DFT results

- K4Se3S in P3m1, #156: MS2 ΔEf -1.04 eV atom⁻¹
- Cs2Fe4Se3S in Amm2: SevenNet-l3i5 (machine-learned potential) ΔEf -0.54 eV atom⁻¹
- NaAsS2 in Cc: PET-OMat-S (machine-learned potential) ΔEf -0.61 eV atom⁻¹
- Mo-Ir-Rh compound Mo2IrRh in P4/mmm, #123: MS2 ΔEf -0.26 eV atom⁻¹
- Ca-La-Zn compound Ca2La2Zn in Cmcm, #63: optB88-vdW ΔEf -0.10 eV atom⁻¹
- Ti3WRu4 in Pmmm: r²SCAN+SOC ΔEf -0.55 eV atom⁻¹
- Mn3Pt in P4mm: LDA (remark: not the ground state) ΔEf -0.08 eV atom⁻¹
- CaHfSiO5 in C2/c, #15: SevenNet-0+D3(BJ) (machine-learned potential) ΔEf -3.34 eV atom⁻¹